Simulation summary

At the DFT-PBEsol level, gamma-MnO2 [C2/m] (remark: not the ground state) shows a K0 of 165 GPa. As measured, MnO2 (phase not stated) has a bulk modulus of 340 GPa (polycrystal, adiabatic, Birch-Murnaghan fit, initial density 4.31 g/cm3, shock-wave Hugoniot). At the SevenNet-0 (machine-learned potential) level, K₄AuH₃ [Fmmm, no. 69] shows a K0 of 13 GPa.